With HSE06, we obtain for the (10-10) surface plane of LiSbTe2 in No. 164 (d_slab = 14.8 Å) a calculated band gap Eg of 1.15 eV.